compound, system, functional, remark, solute-induced increase in specific grain boundary resistance [fΩ m²], resistance-area product [fΩ m²], 1 − T̄ (T̄ = mean electron transmission probability) [%], ballistic Landauer conductance per unit area [×10¹⁵ S/m²]
Cl at the Σ3 (111)[11̄0] symmetric tilt grain boundary in bcc W, "interstitial dopant, areal concentration 5.75×10¹⁸ m⁻²", r²SCAN + Landauer transport, this method missed its lab check on pure metals' clean boundaries; the functionals differ widely on the added resistance; may not be converged, 0.26, 1.73, 59.3, 0.3437